[DFT-HSE06] diamond cubic Si, substitutional vanadium dopant, charge 0, spin 1/2, about D2d symmetry, nucleus: Si with 3 Si at 2.35 Å and 1 V at 2.45 Å, 2.45 Å from the atom with the most spin, mean of 4 alike (remark: the ground state is unsure; sensitive to the k-mesh; the isotropic part lacks core polarization): isotropic ²⁹Si hyperfine coupling a = 97.5 MHz, axial ²⁹Si hyperfine coupling b (A∥ = a + 2b) = 12.7 MHz